According to r2SCAN+rVV10, trigonal Am2 I6 Tl1 [P3̄1m, #162] has a formation enthalpy of -1.32 eV/atom.

According to r2SCAN+rVV10, K3La3PaS8 [R-3m] has a me* (∥ ab) of 1.3 m_0 and a c-axis electron effective mass of 1.2 m_0.

At the r2SCAN+rVV10 level, Cs3TmY2Te6 [C2/m] shows an atomic volume of 38.5 A^3/atom.

According to r2SCAN meta-GGA, tetragonal In1 Mg14 Sn1 [P4/mmm, #123] has a CIELAB lightness L* of 94, an a* coordinate in CIELAB color space of 0.00, a CIELAB b* of 0.00 and a chroma in the CIE L*a*b* colour space of 0.00.